Simulation summary

## thallium neptunium zirconium sulfide Tl3Np3ZrS8 (R-3m, no. 166)
r²SCAN+rVV10 results
mean Bader charge (Tl): 0.63 e
mean Bader charge (Np): 1.87 e
mean Bader charge (Zr): 2.17 e
mean Bader charge (S): -1.21 e

## rubidium lanthanum molybdenum oxide Rb5LaMo4O16 (P2/m, no. 10)
DFT-r2SCAN results
mean Bader charge (Rb): 0.89 e
mean Bader charge (La): 2.27 e
mean Bader charge (Mo): 2.69 e
mean Bader charge (O): -1.09 e

## LaInS2 (R3m)
r²SCAN+rVV10 results
mean Bader charge (La): 1.89 e
mean Bader charge (In): 0.65 e
mean Bader charge (S): -1.27 e

## Ti3V3Au2 intermetallic (R32, no. 155)
DFT-r2SCAN results
mean Bader charge (Ti): 1.09 e
mean Bader charge (V): 0.41 e
mean Bader charge (Au): -2.25 e

## indium molybdenum selenide In2Mo15Se19 (R-3c, no. 167)
DFT-r2SCAN results
mean Bader charge (In): 0.75 e
mean Bader charge (Mo): 0.82 e
mean Bader charge (Se): -0.73 e

## nickel indium protactinium sulfide NiInPaS3 (Cmcm, no. 63)
DFT-r2SCAN results
mean Bader charge (Ni): 0.27 e
mean Bader charge (In): 0.73 e
mean Bader charge (Pa): 2.18 e
mean Bader charge (S): -1.06 e

## Sc4NbGa3 intermetallic (I4/mcm, no. 140)
DFT-r2SCAN results
mean Bader charge (Sc): 1.41 e
mean Bader charge (Nb): 0.03 e
mean Bader charge (Ga): -1.89 e

## lanthanum gallium silicide La3Ga2Si2 (C2/m, no. 12)
DFT-r2SCAN results
mean Bader charge (La): 1.30 e
mean Bader charge (Ga): -0.74 e
mean Bader charge (Si): -1.21 e

## Ca3EuN2I2 (Pm)
DFT-r2SCAN results
mean Bader charge (Ca): 1.44 e
mean Bader charge (Eu): 1.36 e
mean Bader charge (N): -2.01 e
mean Bader charge (I): -0.83 e

## Dy2Te4O11 (C2/c, no. 15)
DFT-r2SCAN results
mean Bader charge (Dy): 2.29 e
mean Bader charge (Te): 2.36 e
mean Bader charge (O): -1.27 e

## magnesium cobalt manganese oxide MgCoMnO4 (P2/m, no. 10)
r²SCAN+U results
mean Bader charge (Mg): 1.76 e
mean Bader charge (Co): 1.40 e
mean Bader charge (Mn): 1.96 e
mean Bader charge (O): -1.28 e

## Fe15Ir intermetallic (Pm-3m, no. 221)
DFT-r2SCAN results
mean Bader charge (Fe): 0.08 e
mean Bader charge (Ir): -1.24 e

## LaPS4 (P21/m, no. 11)
r²SCAN+rVV10 results
mean Bader charge (La): 1.98 e
mean Bader charge (P): 1.69 e
mean Bader charge (S): -0.92 e

## Hg2PCl2 (C2/m, no. 12)
r²SCAN+rVV10 results
mean Bader charge (Hg): 0.58 e
mean Bader charge (P): 0.00 e
mean Bader charge (Cl): -0.58 e

## BPS4 (P222, no. 16)
r²SCAN+rVV10 results
mean Bader charge (B): 1.64 e
mean Bader charge (P): 1.58 e
mean Bader charge (S): -0.80 e

## barium silver silicide Ba2AgSi3 (Fmmm, no. 69)
DFT-r2SCAN results
mean Bader charge (Ba): 1.25 e
mean Bader charge (Ag): -0.52 e
mean Bader charge (Si): -0.66 e